Computed values

SrRu2GeAs (space group I4mm), neutral Sr vacancy, 25-atom cell, from the pure elements | DFT-r2SCAN | E_f: 3.84 eV
monoclinic PtCu2Al (space group C2/m, #12), neutral Cu-on-Al antisite defect, periodic cell with 36 atoms | DFT-r2SCAN | density of states within about 0.4 eV of the Fermi energy: 0.294 states/eV per atom
HfRe2S3Se2Te (space group Cm) | r2SCAN+rVV10 | ΔHf: -0.75 eV per atom
CsTaP2O8 (space group C2/m), neutral Cs vacancy, 48-atom cell | DFT-r2SCAN | average outward relaxation of the first-neighbor shell around the defect: 0.099 angstrom | displacement d_max of the most displaced host atom: 0.307 angstrom
AlIn3P4 (space group Cmce) | DFT-HSE06 | density of states within about 0.4 eV of the Fermi energy: 0.185 states/eV per atom
monoclinic Pd2NiAu3Sn6 (110) (space group C2/m, #12), 8.1 Å thick layer | OFR2 (remark: doubtful: it includes the strain energy of another functional's geometry) | surface formation energy: 0.98 J m⁻²
triclinic In6N2PAs3 (space group P1, #1), neutral N-site vacancy (site 2 of 2), 24-atom simulation cell, with respect to the elemental phases | DFT-r2SCAN | E_f: 0.57 eV
orthorhombic beryllium silicon nitride, Au incorporated on the Be sublattice, substituted fraction x = 1/8 | optB86b-vdW | total magnetic moment per cell: 0.999 μ_B | largest local spin magnetic moment μ_spin: 0.358 μ_B
Mg3Zn4O7 (space group C2/m), neutral Mg-on-Zn antisite (site 1 of 2), 42-atom cell, from the pure elements | mBEEF (remark: doubtful: it includes the strain energy of another functional's geometry) | E_f: -3.13 eV
rhombohedral Pb8S3SeTe4 (space group R-3m, #166), Cd incorporated on the Pb sublattice (next to 2 S, 1 Se and 3 Te), substituted fraction x = 1/16 | DFT-HSE06 | calculated width of the largest electronic gap close to EF: 1.005 eV | calculated occupied-unoccupied gap: 1.005 eV
orthorhombic DyTi2InGa3 (space group Fmm2, #42) | DFT-PBEsol | magnetic moment: 0.66 μ_B/atom
Ga2S2Te (space group I41md), Ca substituting for Ga, 6.25% Ca | DFT-HSE06 (remark: doubtful: the cells may differ in a second way, such as a distortion that only some of them made, so their differences needn't come from the stated change) | calculated width of the largest electronic gap close to EF: 2.345 eV
Ti4TaV3C4 (space group R3m), Zr substituting for Ti (site 2 of 2), 1 in 8 | DFT-HSE06 | density of states within about 0.4 eV of the Fermi energy: 0.504 states/eV per atom
orthorhombic SrCuO2, Rb incorporated on the Sr sublattice, dopant: Rb, 25% | HSEsol | density of states within about 0.4 eV of the Fermi energy: 0.130 states/eV per atom
V6WGe (space group Amm2), neutral Ge-on-V antisite (site 1 of 4), 32-atom cell | DFT-HSE06 | density of states within about 0.4 eV of the Fermi energy: 0.477 states/eV per atom
tetragonal TiNbCN (space group I41md, #109), Mo incorporated on the Nb sublattice, substituted fraction x = 1/8 | PET-OMat-S (machine-learned potential) | energy of substitution: 1.28 eV
cubic La4Ge3 (space group I-43d, #220), Si incorporated on the Ge sublattice, substituted fraction x = 1/12 | DFT-r2SCAN | density of states within about 0.4 eV of the Fermi energy: 0.398 states/eV per atom
tetragonal ScPd5S (space group P4/mmm, #123), neutral Pd-site vacancy (11-fold site), periodic cell with 28 atoms | HSE12 | density of states within about 0.4 eV of the Fermi energy: 0.264 states/eV per atom
Ba3Si2GeO9 (space group R-3m) | DFT-r2SCAN | theoretical density: 6.221 g/cm^3 | nearest-neighbor distance averaged over all atoms: 2.042 angstrom | lattice parameter along the a axis: 5.564 angstrom | unit cell dimension c: 20.45 angstrom | average distance between Si and its 6 nearest neighbours: 1.853 angstrom | average distance between Ge and its 6 nearest neighbours: 1.890 angstrom
monoclinic Y2CBr2 (space group C2/m, #12) | r2SCAN+D3(BJ) | volume per atom: 23.6 Å3/atom
tetragonal TiTaMo2 (110) (space group P4mm, #99), 4.4 Å thick layer | mBEEF (remark: doubtful: it includes the strain energy of another functional's geometry) | surface formation energy: 2.53 J m⁻²
rhombohedral CaCu3S3 (space group R-3, #148) | DFT-r2SCAN | lattice parameter along the a axis: 6.611 angstrom | unit cell dimension c: 19.83 angstrom
Hf4InSn (space group P4/mcc), (101) surface, 4.3 Å film | DFT-r2SCAN | density of states within about 0.2 eV of the Fermi energy: 1.266 states/eV per atom
WSTe, Mo incorporated on the W sublattice (6-fold site) in a sheet, substituted fraction x = 1/12 | r2SCAN+D3(BJ) | ionization energy: 5.13 eV
rhombohedral CrTa2NbC4 (space group R3m, #160), Mn incorporated on the Nb sublattice, substituted fraction x = 1/4 | PBEsol+DMFT | largest long-lived d-shell local moment in the paramagnetic state: 2.540 μ_B | largest instantaneous d-shell moment m_inst: 2.975 μ_B
Mg2SiGeO6 (space group Cm) | HSE06@PBE | calculated energy band gap: 2.46 eV
monoclinic ZnSeF (100) (space group C2, #5), 17.0 Å thick layer | DFT (LDA) | ionization energy: 5.90 eV
tetragonal La2ZrRh4Sb3 (space group P-4m2, #115) | r2SCAN-L | density of states within about 0.4 eV of the Fermi energy: 0.737 states/eV per atom
hexagonal WPt3 (space group P63/mmc, #194), Ta incorporated on the W sublattice, substituted fraction x = 1/6 | DFT-r2SCAN | density of states within about 0.4 eV of the Fermi energy: 0.516 states/eV per atom
tetragonal Ir4Co (110) (space group I4/m, #87), 8.4 Å thick layer | DFT-PBEsol | nearest-neighbor distance averaged over all atoms: 2.545 angstrom | height difference between the highest and lowest nuclei in the film: 7.193 angstrom | minimum distance between any two atoms: 2.518 angstrom
tetragonal Cu2InGaS4 (space group I-42m, #121), Ag incorporated on the Cu sublattice, dopant: Ag, 25% | evGW@r2SCAN | calculated width of the largest electronic gap close to EF: 0.909 eV | calculated occupied-unoccupied gap: 0.909 eV
monoclinic Zn5SSe3Te (space group Cm, #8), neutral Te interstitial, periodic cell with 30 atoms | PBE0-1/3 | calculated width of the largest electronic gap close to EF: 3.004 eV | calculated occupied-unoccupied gap: 3.004 eV